DFT results

We ran r2SCAN+rVV10 on rhombohedral Pb3Bi2Te6 (R-3m, #166) and found that its calculated Eg (freestanding monolayer) is 1.06 eV.
When GeAs (P63mc) is calculated with r2SCAN+D4, the calculated Eg (freestanding monolayer) is 1.28 eV.
When rhombohedral CaBr2 (R-3m, #166) is calculated with r2SCAN+rVV10, the calculated Eg (freestanding monolayer) is 5.54 eV.
When LiClO4 (R-3) is calculated with r2SCAN+rVV10, the calculated Eg (freestanding monolayer) is 7.27 eV.
When triclinic Si(BO3)Cl (P-1, #2) is calculated with vdW-DF-cx, the calculated Eg (freestanding monolayer) is 6.17 eV.
We ran r2SCAN+rVV10 on monoclinic SnPO3F (Cc, #9) and found that its calculated Eg (freestanding monolayer) is 4.29 eV.
We ran r2SCAN+rVV10 on TiAs2S5 (C2) and found that its calculated Eg (freestanding monolayer) is 0.90 eV.